Calculated properties

SiCl4 adsorbed on the Ni/Si-terminated (111) surface of NiSi precovered with 1.9 Me-amd per nm², 1.54 nm² cell, Me-amd: N,N'-dimethylacetamidinate
functional: r²SCAN+rVV10//rev-vdW-DF2
remark: the same calculation in rev-vdW-DF2 missed its lab check on clean surfaces; the search may have missed a lower arrangement of the layer
chemisorption or physisorption energy (negative if bound): -0.56 eV

SiHCl3 adsorbed on Si-terminated MnP-type RhSi(011) (axes b < a < c) precovered with 3.8 PF3 per nm², 1.58 nm² of surface per periodic cell
functional: r²SCAN+rVV10//rev-vdW-DF2
remark: the same calculation in rev-vdW-DF2 missed its lab check on clean surfaces
chemisorption or physisorption energy (negative if bound): -0.47 eV

HCOOH on I-precovered Mo(321) (5.4 I/nm²), 1.11 nm² of surface per periodic cell
functional: rev-vdW-DF2
remark: this method missed its lab check on clean surfaces; the layer rearranges into a higher form than its reference, and a lower one may exist
chemisorption or physisorption energy (negative if bound): -0.52 eV
change in adsorbate binding energy from the clean surface (positive = weakened, negative = strengthened): 1.24 eV

Co(acac)2 adsorbed on Si-terminated CoSi2(111) precovered with 5.4 Cl per nm², 1.49 nm² cell, acac: acetylacetonate
functional: rev-vdW-DF2
remark: this method missed its lab check on clean surfaces
chemisorption or physisorption energy (negative if bound): -2.49 eV

HCOOH adsorbed on Ru(0001) precovered with 1.3 cod per nm², 1.59 nm² cell, cod: 1,5-cyclooctadiene
functional: optB88-vdW//rev-vdW-DF2
remark: the same calculation in rev-vdW-DF2 missed its lab check on clean surfaces
chemisorption or physisorption energy (negative if bound): -0.76 eV

GaMe3 adsorbed on bare TiC(100), coverage 0.82 per nm², intact
functional: vdW-DF2
remark: the same calculation in r2SCAN+rVV10 missed its lab check; at best metastable, as a reacted form is lower in r2SCAN+rVV10
E_slab+ads − E_slab − E_ads,free: -0.76 eV

Al(iPr-amd)(CH3)2 adsorbed on Al-terminated NiAl(100), iPr-amd: N,N'-diisopropylacetamidinate
functional: rev-vdW-DF2
remark: this method missed its lab check; some starts fell apart, so it may be short-lived
chemisorption or physisorption energy (negative if bound): -2.25 eV
formation energy w.r.t. Al(s) + CH4(g) + NH3(g) + H2(g): 4.42 eV

Al(N(CH3)2)3 adsorbed on Al/Cu-terminated θ-CuAl2(101)
functional: r²SCAN+rVV10//rev-vdW-DF2
remark: the same calculation in rev-vdW-DF2 missed its lab check
chemisorption or physisorption energy (negative if bound): -2.70 eV
formation energy w.r.t. Al(s) + CH4(g) + NH3(g) + H2(g): 3.02 eV

CH3F adsorbed on the Rh(100) surface
functional: optB88-vdW//rev-vdW-DF2
remark: the same calculation in rev-vdW-DF2 missed its lab check
chemisorption or physisorption energy (negative if bound): -0.30 eV
ΔEf (vs. CH4(g), HF(g), H2(g)): 0.77 eV

F2 adsorbed on aminated monoclinic HfO2(001), with 3.8 bridging NH2 and 3.8 bridging OH per nm², coverage 0.95 per nm², intact
functional: rev-vdW-DF2//r²SCAN+rVV10
remark: not checked against measurements; the surface is metastable, as it has a lower form; at best metastable, as a reacted form is lower in r2SCAN+rVV10
E_slab+ads − E_slab − E_ads,free: -0.48 eV

MeCpH adsorbed on Hf/N-terminated HfN(100), MeCpH: 1-methylcyclopentadiene
functional: r²SCAN+rVV10//rev-vdW-DF2
remark: the same calculation in rev-vdW-DF2 missed its lab check
chemisorption or physisorption energy (negative if bound): -2.18 eV
formation energy referenced to gas-phase CH4 and H2: 5.13 eV

BCl3 adsorbed on α-quartz SiO2(10-10) with 7.6 vicinal silanols per nm², coverage 0.76 per nm², intact
functional: r²SCAN+rVV10
remark: this method missed its lab check
E_slab+ads − E_slab − E_ads,free: -0.71 eV

HI adsorbed on (110)-oriented, Al/Rh-terminated RhAl after prior adsorption of 4.9 I atoms per nm², 1.01 nm² of surface per periodic cell
functional: RPBE//rev-vdW-DF2
remark: the same calculation in rev-vdW-DF2 missed its lab check on clean surfaces; an adsorbed state may be short-lived
chemisorption or physisorption energy (negative if bound): 0.19 eV

InMe3 adsorbed on a free monolayer of MoSe2, adsorbed as the whole molecule, 0.66 per square nanometre
functional: r²SCAN+rVV10
remark: not checked against measurements
E_slab+ads − E_slab − E_ads,free: -0.57 eV

CO adsorbed on fluorinated α-Al2O3(0001), with 5.1 terminal F and 5.1 bridging F per nm², coverage 0.73 per nm², intact
functional: RPBE-D3//r²SCAN+rVV10
remark: not checked against measurements
E_slab+ads − E_slab − E_ads,free: -0.27 eV

F-precovered (15.4 atoms/nm²), Si-terminated C54-TiSi2(111) with adsorbed SiH2I2, 1.36 nm² of surface per periodic cell
functional: rev-vdW-DF2
remark: this method missed its lab check on clean surfaces; the surface itself rearranges; the layer rearranges into a lower form than its reference; the layer has a lower arrangement that the search missed; may include a further rebuilding of the surface
chemisorption or physisorption energy (negative if bound): -0.44 eV